DFT results

[DFT-LDA] TlCuZrSe3 [Cmcm], (110) surface plane, d_slab = 7.4 Å: ionization potential = 5.35 eV
[r2SCAN+SOC] Tl2PdClBr3 [Amm2], (010) surface plane, d_slab = 15.2 Å (remark: doubtful: it includes the strain energy of another functional's geometry): surface energy = 0.17 J/m²